α-quartz SiO2(0001) with 9.7 geminal silanols per nm², recoil ejection of H from the surface, individual trajectory of hydrogen recoiling perpendicularly outward from the very top of the slab, initial kinetic energy 7.591 eV, 1 H–O bond to the surface, 0 K, 1.44 nm² cell by r2SCAN molecular dynamics -> normal component of the H kinetic energy after 1.43 fs 6.99 eV, normal component of the H kinetic energy after 2.99 fs 4.77 eV, normal component of the H kinetic energy after 4.88 fs 2.35 eV, normal component of the H kinetic energy after 7.6 fs 1.00 eV, normal component of the H kinetic energy after 12.1 fs 0.47 eV, normal component of the H kinetic energy after 17.94 fs 0.35 eV